{"compound": "amorphous HfO2 with 6.7×10¹⁴ OH/cm²", "system": "inhibitor layer of hexanethiol (bound by HexSH + OH* → C6H13S* + H2O), 1.19 nm² cell", "method": "rev-vdW-DF2//r²SCAN+rVV10", "remark": "r2SCAN+rVV10 missed its lab check on layers' densities and losses; one patch of a glass that a learned potential made", "ΔE per molecule added, θ = 0 → 0.8 nm⁻² [eV]": -0.27, "ΔE per molecule added, θ = 0.8 → 1.7 nm⁻² [eV]": -0.28, "ΔE per molecule added, θ = 1.7 → 2.5 nm⁻² [eV]": 0.15, "ΔE per molecule added, θ = 2.5 → 3.3 nm⁻² [eV]": -0.24}
{"compound": "α-Al2O3 (surface orientation (0001), no adsorbates)", "system": "ordered monolayer of the sulfonic acid C12H26O3S (R-SO3H → RSO3* + H*, R = dodecyl, H* on a surface anion)", "method": "optB88-vdW on rev-vdW-DF2 geometries", "remark": "not checked against measurements; a small difference, which magnifies errors", "grafting energy per additional molecule between grafting densities of 2.56 and 3.41 nm⁻² (negative = favourable) [eV]": -4.7, "grafting energy per additional molecule between grafting densities of 3.41 and 5.11 nm⁻² (negative = favourable) [eV]": -2.8}